Simulation summary

| crystal | symmetry | method | result |
|---|---|---|---|
| Ti-W-Zn compound Ti2WZn | Fm-3m | r2SCAN | Im ε_inter at ħω = 0.5 eV 39; Im ε_inter at ħω = 0.75 eV 19; Im ε_inter at ħω = 1 eV 36; Im ε_inter at ħω = 1.25 eV 61; Im ε_inter at ħω = 1.5 eV 45; Im ε_inter at ħω = 2 eV 24 |
| Sc-Pt-Ga compound Sc3Pt2Ga | P4/mmm | r2SCAN | Im ε_inter at ħω = 0.5 eV 51; Im ε_inter at ħω = 0.75 eV 45; Im ε_inter at ħω = 1 eV 40; Im ε_inter at ħω = 1.25 eV 27; Im ε_inter at ħω = 1.5 eV 19; Im ε_inter at ħω = 2 eV 12 |
| Hf-Mo-Fe compound HfMoFe4 | F-43m | r2SCAN | Im ε_inter at ħω = 0.5 eV 34; Im ε_inter at ħω = 0.75 eV 45; Im ε_inter at ħω = 1 eV 64; Im ε_inter at ħω = 1.25 eV 49; Im ε_inter at ħω = 1.5 eV 36; Im ε_inter at ħω = 2 eV 29 |
| Eu2Si | Pnma | r2SCAN | Im ε_inter at ħω = 3 eV 11; Im ε_inter at ħω = 5 eV 6.2 |
| Pt-Au-Sn compound PtAuSn2 | Pmmn | r2SCAN | Im ε_inter at ħω = 3 eV 15; Im ε_inter at ħω = 5 eV 6.5 |
| alpha-pentatantalum trisilicide | - | r2SCAN | Im ε_inter at ħω = 0.5 eV 67; Im ε_inter at ħω = 0.75 eV 46; Im ε_inter at ħω = 1 eV 35; Im ε_inter at ħω = 1.25 eV 32; Im ε_inter at ħω = 1.5 eV 25; Im ε_inter at ħω = 2 eV 20 |
| La-Pt compound LaPt3 | R-3m | r2SCAN | Im ε_inter at ħω = 0.5 eV 83; Im ε_inter at ħω = 0.75 eV 48; Im ε_inter at ħω = 1 eV 31; Im ε_inter at ħω = 1.25 eV 33; Im ε_inter at ħω = 1.5 eV 34; Im ε_inter at ħω = 2 eV 25 |
| SrPtGe | I41md | r2SCAN | Im ε_inter at ħω = 0.5 eV 43; Im ε_inter at ħω = 0.75 eV 53; Im ε_inter at ħω = 1 eV 49; Im ε_inter at ħω = 1.25 eV 30; Im ε_inter at ħω = 1.5 eV 20; Im ε_inter at ħω = 2 eV 9.7 |
| Y2AlTe | Cmcm | r²SCAN+rVV10 | Im ε_inter at ħω = 0.5 eV 27; Im ε_inter at ħω = 0.75 eV 21; Im ε_inter at ħω = 1 eV 19; Im ε_inter at ħω = 1.25 eV 17; Im ε_inter at ħω = 1.5 eV 14; Im ε_inter at ħω = 2 eV 11 |
| Y2Ge2Bi | P4/mbm | r2SCAN | Im ε_inter at ħω = 3 eV 16; Im ε_inter at ħω = 5 eV 9.3 |
| La2Au4AlSi3 (lanthanum gold aluminum silicide) | P-4m2 | r2SCAN | Im ε_inter at ħω = 0.5 eV 44; Im ε_inter at ħω = 0.75 eV 25; Im ε_inter at ħω = 1 eV 21; Im ε_inter at ħω = 1.25 eV 14; Im ε_inter at ħω = 1.5 eV 13; Im ε_inter at ħω = 2 eV 18 |
| Sr2Rh4CuSn3 | P-4m2 | r2SCAN | Im ε_inter at ħω = 0.5 eV 70; Im ε_inter at ħω = 0.75 eV 49; Im ε_inter at ħω = 1 eV 34; Im ε_inter at ħω = 1.25 eV 27; Im ε_inter at ħω = 1.5 eV 20; Im ε_inter at ħω = 2 eV 16 |
| Yb2CdGe2 (ytterbium cadmium germanide) | P4/mbm | r2SCAN | Im ε_inter at ħω = 0.5 eV 62; Im ε_inter at ħω = 0.75 eV 45; Im ε_inter at ħω = 1 eV 20; Im ε_inter at ħω = 1.25 eV 15; Im ε_inter at ħω = 1.5 eV 19; Im ε_inter at ħω = 2 eV 13 |
| Mg-Bi compound MgBi2 | Cmcm | r²SCAN+rVV10 | Im ε_inter at ħω = 0.5 eV 16; Im ε_inter at ħω = 0.75 eV 23; Im ε_inter at ħω = 1 eV 32; Im ε_inter at ħω = 1.25 eV 37; Im ε_inter at ħω = 1.5 eV 25; Im ε_inter at ħω = 2 eV 16 |
| SrPdAsO6 | P312 | r2SCAN | Im ε_inter at ħω = 3 eV 4.2; Im ε_inter at ħω = 5 eV 3.0 |
| full-Heusler Ru2CrAl | - | r2SCAN | Im ε_inter at ħω = 3 eV 31; Im ε_inter at ħω = 5 eV 7.9 |
| La-Y-Au compound LaYAu2 | Amm2 | r2SCAN | Im ε_inter at ħω = 3 eV 5.3; Im ε_inter at ħω = 5 eV 6.9 |
| Ca3Cu2Zn | P4/mmm | r2SCAN | Im ε_inter at ħω = 0.5 eV 26; Im ε_inter at ħω = 0.75 eV 10; Im ε_inter at ħω = 1 eV 3.7; Im ε_inter at ħω = 1.25 eV 2.9; Im ε_inter at ħω = 1.5 eV 3.0; Im ε_inter at ħω = 2 eV 6.5 |
| LaW2Ge2C | P4/mmm | r2SCAN | Im ε_inter at ħω = 3 eV 14; Im ε_inter at ħω = 5 eV 10 |
| Mg3Ni9GeC2 | P-3m1 | r2SCAN | Im ε_inter at ħω = 0.5 eV 69; Im ε_inter at ħω = 0.75 eV 47; Im ε_inter at ħω = 1 eV 47; Im ε_inter at ħω = 1.25 eV 42; Im ε_inter at ħω = 1.5 eV 25; Im ε_inter at ħω = 2 eV 15 |
| NbNiTe5 (niobium nickel telluride) | Cmcm | r²SCAN+rVV10 | Im ε_inter at ħω = 0.5 eV 40; Im ε_inter at ħω = 0.75 eV 33; Im ε_inter at ħω = 1 eV 28; Im ε_inter at ħω = 1.25 eV 20; Im ε_inter at ħω = 1.5 eV 16; Im ε_inter at ħω = 2 eV 14 |
| LaSnSe (lanthanum tin selenide) | I4/mmm | r²SCAN+rVV10 | Im ε_inter at ħω = 0.5 eV 5.2; Im ε_inter at ħω = 0.75 eV 7.4; Im ε_inter at ħω = 1 eV 6.3; Im ε_inter at ħω = 1.25 eV 14; Im ε_inter at ħω = 1.5 eV 5.3; Im ε_inter at ħω = 2 eV 4.2 |
| Zr2TiN3 | I4/mmm | r2SCAN | Im ε_inter at ħω = 3 eV 1.7; Im ε_inter at ħω = 5 eV 5.2 |
| La-Pt-Ga compound LaPtGa2 | Cmcm | r2SCAN | Im ε_inter at ħω = 3 eV 13; Im ε_inter at ħω = 5 eV 9.1 |